rev-vdW-DF2 on r2SCAN+rVV10 geometries predicts that one Xe atom in amorphous TiSi2O6 (at one cell's bottleneck, in a ring of 2 Ti, 5 Si and 7 O atoms, centred 1.53 Å from the nearest atom of the undisturbed glass, closest contact Xe to Ti 2.74 Å) (remark: not checked against measurements; a learned potential made the glass; bonds of the glass change) has an overall permeation barrier along the optimal minimum-energy path (MEP) through the glass, referenced to the isolated gas species of 2.57 eV and an E<sub>TS</sub> − E<sub>min</sub> for diffusion (TS: highest point of the easiest path through the glass, min: lowest-energy site) of 2.85 eV.

PBE0-D3(BJ) on r2SCAN+rVV10 geometries gives one Ne atom in GeSe<sub>2</sub> in non-crystalline form (at one cell's bottleneck, in a ring of 11 Ge and 11 Se atoms, centred 2.49 Å from the nearest atom of the undisturbed glass, closest contact Ne to Se 2.75 Å) (remark: not checked against measurements; a learned potential made the glass; the top is approximate, as no saddle converged) an overall permeation barrier along the optimal minimum-energy path (MEP) through the glass, referenced to the isolated gas species of 0.30 eV and an E<sub>TS</sub> − E<sub>min</sub> for diffusion (TS: highest point of the easiest path through the glass, min: lowest-energy site) of 0.38 eV.

rev-vdW-DF2 on r2SCAN+rVV10 geometries gives one N2 molecule in a-SiOₓ (x = 1.5, Si<sub>44</sub>O<sub>66</sub> model) (at one cell's bottleneck, in a ring of 7 Si and 7 O atoms, centred 2.27 Å from the nearest atom of the undisturbed glass, closest contact N to O 2.54 Å) (remark: not checked against measurements; the glass is a bond-switching model; the top is approximate, as no saddle converged) an overall permeation barrier along the optimal minimum-energy path (MEP) through the glass, referenced to the isolated gas species of 1.03 eV.